compound, space group, functional, result
beta-Ti₂Se, -, DFT-r2SCAN, ⟨V_Bader⟩(Ti) 13.2 Å^3; ⟨V_Bader⟩(Se) 22.4 Å^3
CoLaGeSi₂, I4mm, DFT-r2SCAN, ⟨V_Bader⟩(La) 20.1 Å^3; ⟨V_Bader⟩(Co) 14.8 Å^3; ⟨V_Bader⟩(Ge) 19.3 Å^3; ⟨V_Bader⟩(Si) 16.3 Å^3
WY₂C₂, P4₂/mnm, DFT-r2SCAN, ⟨V_Bader⟩(Y) 15.7 Å^3; ⟨V_Bader⟩(W) 19.3 Å^3; ⟨V_Bader⟩(C) 15.2 Å^3
Ag3Au4Al, P4/mmm, DFT-r2SCAN, ⟨V_Bader⟩(Ag) 16.1 Å^3; ⟨V_Bader⟩(Au) 20.6 Å^3; ⟨V_Bader⟩(Al) 5.9 Å^3
AuAg₅Pd₆, Cmmm, DFT-r2SCAN, ⟨V_Bader⟩(Pd) 16.2 Å^3; ⟨V_Bader⟩(Ag) 15.4 Å^3; ⟨V_Bader⟩(Au) 17.9 Å^3
LuCoC₂O₆, R3̄, r2SCAN+U, ⟨V_Bader⟩(Lu) 12.0 Å^3; ⟨V_Bader⟩(Co) 12.3 Å^3; ⟨V_Bader⟩(C) 3.0 Å^3; ⟨V_Bader⟩(O) 12.8 Å^3
Zn₂PdMgSr, Imm2, DFT-r2SCAN, ⟨V_Bader⟩(Sr) 19.6 Å^3; ⟨V_Bader⟩(Mg) 7.9 Å^3; ⟨V_Bader⟩(Pd) 30.4 Å^3; ⟨V_Bader⟩(Zn) 24.4 Å^3
MnSO₄F, P1̄, r2SCAN+U, ⟨V_Bader⟩(Mn) 7.8 Å^3; ⟨V_Bader⟩(S) 3.4 Å^3; ⟨V_Bader⟩(O) 15.0 Å^3; ⟨V_Bader⟩(F) 14.3 Å^3
IrAg₂F₈, C2/m, r2SCAN+rVV10, ⟨V_Bader⟩(Ag) 16.9 Å^3; ⟨V_Bader⟩(Ir) 10.9 Å^3; ⟨V_Bader⟩(F) 13.7 Å^3
MoRuP, P-62m, DFT-r2SCAN, ⟨V_Bader⟩(Mo) 13.5 Å^3; ⟨V_Bader⟩(Ru) 14.1 Å^3; ⟨V_Bader⟩(P) 13.1 Å^3
Sn₃Au₄CuSr₂, P4̄m2, DFT-r2SCAN, ⟨V_Bader⟩(Sr) 20.0 Å^3; ⟨V_Bader⟩(Cu) 16.9 Å^3; ⟨V_Bader⟩(Au) 27.8 Å^3; ⟨V_Bader⟩(Sn) 23.5 Å^3
BaMgRhZn2, P4/mmm, DFT-r2SCAN, ⟨V_Bader⟩(Ba) 29.3 Å^3; ⟨V_Bader⟩(Mg) 11.0 Å^3; ⟨V_Bader⟩(Rh) 34.1 Å^3; ⟨V_Bader⟩(Zn) 22.9 Å^3
La2ScIn, I4/mmm, DFT-r2SCAN, ⟨V_Bader⟩(La) 28.4 Å^3; ⟨V_Bader⟩(Sc) 21.2 Å^3; ⟨V_Bader⟩(In) 40.1 Å^3
RuY, P6₃/mmc, DFT-r2SCAN, ⟨V_Bader⟩(Y) 17.0 Å^3; ⟨V_Bader⟩(Ru) 28.9 Å^3
TaCoPd, C2/m, DFT-r2SCAN, ⟨V_Bader⟩(Ta) 13.5 Å^3; ⟨V_Bader⟩(Co) 12.8 Å^3; ⟨V_Bader⟩(Pd) 17.2 Å^3
HfZr2Ga9, P4/mmm, DFT-r2SCAN, ⟨V_Bader⟩(Hf) 14.9 Å^3; ⟨V_Bader⟩(Zr) 14.8 Å^3; ⟨V_Bader⟩(Ga) 17.7 Å^3
Rh₂SrBaN₂, P4̄m2, DFT-r2SCAN, ⟨V_Bader⟩(Ba) 24.6 Å^3; ⟨V_Bader⟩(Sr) 17.4 Å^3; ⟨V_Bader⟩(Rh) 24.4 Å^3; ⟨V_Bader⟩(N) 13.0 Å^3
Cr₂In₃Cl₇, C2/m, r2SCAN+U+rVV10, ⟨V_Bader⟩(In) 29.8 Å^3; ⟨V_Bader⟩(Cr) 10.8 Å^3; ⟨V_Bader⟩(Cl) 27.1 Å^3
PuHBr₂, P6₃/mmc, r2SCAN+rVV10, ⟨V_Bader⟩(Pu) 19.3 Å^3; ⟨V_Bader⟩(H) 7.2 Å^3; ⟨V_Bader⟩(Br) 33.5 Å^3
Ni₅Sc₆, Immm, DFT-r2SCAN, ⟨V_Bader⟩(Sc) 11.9 Å^3; ⟨V_Bader⟩(Ni) 22.6 Å^3
WNb₂Ta₂Ti₄, P1̄, DFT-r2SCAN, ⟨V_Bader⟩(Ti) 12.3 Å^3; ⟨V_Bader⟩(Ta) 20.7 Å^3; ⟨V_Bader⟩(Nb) 20.7 Å^3; ⟨V_Bader⟩(W) 24.2 Å^3
MnGdRbTe₃, Cmcm, r2SCAN+rVV10, ⟨V_Bader⟩(Rb) 29.3 Å^3; ⟨V_Bader⟩(Gd) 18.6 Å^3; ⟨V_Bader⟩(Mn) 16.1 Å^3; ⟨V_Bader⟩(Te) 48.0 Å^3
RuLaGeN, P4/nmm, DFT-r2SCAN, ⟨V_Bader⟩(La) 20.8 Å^3; ⟨V_Bader⟩(Ru) 18.5 Å^3; ⟨V_Bader⟩(Ge) 13.9 Å^3; ⟨V_Bader⟩(N) 16.5 Å^3
FePO4, Pbca, r2SCAN+U, ⟨V_Bader⟩(Fe) 9.8 Å^3; ⟨V_Bader⟩(P) 2.8 Å^3; ⟨V_Bader⟩(O) 18.2 Å^3
Fe₂CoKBr₈, P1, r2SCAN+U+rVV10, ⟨V_Bader⟩(K) 22.9 Å^3; ⟨V_Bader⟩(Co) 11.7 Å^3; ⟨V_Bader⟩(Fe) 13.6 Å^3; ⟨V_Bader⟩(Br) 36.6 Å^3
AuCo₂Sc₄, R3̄m, DFT-r2SCAN, ⟨V_Bader⟩(Sc) 12.3 Å^3; ⟨V_Bader⟩(Co) 26.0 Å^3; ⟨V_Bader⟩(Au) 26.6 Å^3
Rh₃Ta₂Mg, P4/mmm, DFT-r2SCAN, ⟨V_Bader⟩(Mg) 5.3 Å^3; ⟨V_Bader⟩(Ta) 13.5 Å^3; ⟨V_Bader⟩(Rh) 20.2 Å^3
SnIr₅Sc₂, Pbam, DFT-r2SCAN, ⟨V_Bader⟩(Sc) 9.0 Å^3; ⟨V_Bader⟩(Ir) 18.5 Å^3; ⟨V_Bader⟩(Sn) 15.5 Å^3
TcHg₂F₅, C2/m, r2SCAN+rVV10, ⟨V_Bader⟩(Hg) 27.0 Å^3; ⟨V_Bader⟩(Tc) 11.1 Å^3; ⟨V_Bader⟩(F) 14.8 Å^3
GaRu₂, I4/mmm, DFT-r2SCAN, ⟨V_Bader⟩(Ru) 14.6 Å^3; ⟨V_Bader⟩(Ga) 12.2 Å^3
H₃OSbF₆, I2₁3, r2SCAN+rVV10, ⟨V_Bader⟩(Sb) 8.2 Å^3; ⟨V_Bader⟩(O) 16.8 Å^3; ⟨V_Bader⟩(H) 1.3 Å^3; ⟨V_Bader⟩(F) 15.5 Å^3
V₃NiO₈, P1, r2SCAN+U, ⟨V_Bader⟩(Ni) 8.7 Å^3; ⟨V_Bader⟩(V) 6.7 Å^3; ⟨V_Bader⟩(O) 13.2 Å^3